Computed values

DFT (PBEsol) gives Ni in Im-3m (remark: doubtful: the cell is unstable against strain in DFT) an elastic constant C11 of 169.8 GPa, an elastic constant C12 of 244.9 GPa and an elastic constant C44 of 173.0 GPa.